4H-silicon carbide, defect pair of a fluorine interstitial and a fluorine interstitial, 4H, q = -1, S = 1/2, approx. Cs point group by DD-PBE0 on HSE06 geometries (remark: this charge is never the stable one) -> total spin population on the C atoms 0.83 electrons, total spin population on the F atoms 0.09 electrons, total spin population on the Si atoms 0.08 electrons